Compound, Case, Method, Remark, Reaction energy of the ligand's uptake [eV]
SnF₄(001) surface, "reaction Sn* + N2H4(g) → Sn(N2H4)* at a top Sn atom (originally bonded to 6 F), cell area 1.65 nm²", RPBE//r2SCAN+rVV10, not checked against measurements, -1.44
CdF₂(111) surface, "reaction Cd* + F* + HI(g) → CdI* + HF(g) at a top Cd atom (originally bonded to 7 F), cell area 1.50 nm²", RPBE//r2SCAN+rVV10, not checked against measurements, -0.85
six-coordinated surface site of GaF₃(011̄2), "reaction Ga(acac)2* + F* + Sn(acac)2(g) → Ga(acac)3* + SnF(acac)(g) at a top Ga atom (originally bonded to 6 F), cell area 2.01 nm²", r2SCAN+rVV10, not checked against measurements; a state may be metastable, 1.00
NiF₂(110) surface, "reaction Ni(C2H5)* + F* + Zn(C2H5)2(g) → Ni(C2H5)2* + ZnF(C2H5)(g) at a top Ni atom (originally bonded to 5 F), cell area 1.20 nm²", HSE06-D3(BJ)//r2SCAN+rVV10, not checked against measurements; electrons also move or pair, 1.62
beta-PbF₂ (111), "reaction Pb* + F* + HCl(g) → PbCl* + HF(g) at a top Pb atom (originally bonded to 7 F), cell area 1.35 nm²", rev-vdW-DF2//r2SCAN+rVV10, not checked against measurements; may include a rearrangement of the surface, 0.10
"fluorinated anatase TiO₂(101), with 10.3 F per nm²", "reaction Ti(NH3)* + NH3(g) → Ti(NH3)2* at a top Ti atom (originally bonded to 4 O and 2 F), cell area 1.16 nm²", HSE06-D3(BJ)//r2SCAN+rVV10, not checked against measurements; a state may be metastable, -0.67
LaCl₃(101̄0) surface, "reaction La(NH2)* + Cl* + NH3(g) → La(NH2)2* + HCl(g) at a top La atom (originally bonded to 8 Cl), cell area 1.96 nm²", rev-vdW-DF2//r2SCAN+rVV10, not checked against measurements, 1.27
clean bixbyite In₂O₃(111), "reaction In(OCH3)* + CH3OH(g) → In(OCH3)2* + H* (on O) at a top In atom (originally bonded to 5 O), cell area 1.78 nm²", HSE06-D3(BJ)//r2SCAN+rVV10, not checked against measurements; a state may be metastable, -0.79